First-principles data

At the r2SCAN+rVV10 level, In adsorbed on free-standing monolayer 1T-SnSe2 shows a stable defect charge q (EF = midgap) of 1 e.
According to dielectric-dependent range-separated hybrid r2SCAN, Mo-site Ga in free-standing 2H-MoTe2 single layer has a stable defect charge q (EF = midgap) of 0.00 e, a highest thermodynamically stable charge state of 1 e and a minimum stable charge state of -2 e.
At the rev-vdW-DF2 level, Si_Sn in a puckered SnSe single layer without substrate shows a stable defect charge q (EF = midgap) of 0.00 e.
According to hybrid DFT (HSE06), an adatom of Pt on free-standing monolayer 1T-HfSe2 has a stable defect charge q (EF = midgap) of 0.00 e and a sole thermodynamically stable charge of 0.00 e.